Computed values

Within HSE06 ΔSCF on r²SCAN+rVV10 geometries, a surface N atom (bonded to 4 Si; 1.9 Å below the surface's top heavy atom; one of 3 alike) of beta-Si3N4 (10-10) (clean surface) (remark: its lab check passed, but had no case like this) is found to have a N 1s XPS binding energy on the vacuum scale with single-line experimental calibration of 404.24 eV.